First-principles data

formula; system; functional; remark; surface-normal component of the infrared intensity per cell [km/mol]
(101) surface of α-cristobalite SiO2 with 4.9 Q³ silanols/nm²; "band of the bend of OH bonded to Si (mixed with the Si-O stretch of OH bonded to Si; the higher in wavenumber of 2 such; one mode per cell) at the reacting site after the step La-O-H* + HfCl4 → La-O-HfCl3* + HCl (earlier: LaCp3 binds at O-H and loses Cp as CpH, then H2O replaces the grafted group's Cp with OH, releasing CpH (twice)), in-plane cell area of 1.6 nm²"; rev-vdW-DF2; "not checked against measurements; the product may have lower forms"; 2.6